First-principles data

Within HSE06 at r²SCAN's lattice, the carbon-nitrogen pair (C_i–N_i) in c-Si (Cs geometry, charge q = 0) is found to have an average distance between the defect N and its 3 neighbouring Si atoms in a supercell of 64 lattice sites sampled at a single k-point of 1.740 angstrom and an average distance between the defect C and its 3 neighbouring Si atoms in a supercell of 64 lattice sites sampled at a single k-point of 1.812 angstrom.